First-principles data

- Rh2MnIn (space group #123), spins up-up-down: r²SCAN calculated band gap 0.00 eV
- Li2MgGeTe4 (space group #82): BEEF-vdW formation energy -0.63 eV/atom